HSE run on monoclinic AuK₃RbICl₂ (space group Pm, No. 6) (remark: doubtful: it includes the strain energy of another functional's geometry) finished: E_mix (ref. Rb₄AuICl₂ and K₄AuICl₂, both P2/m) = 3.520 meV atom⁻¹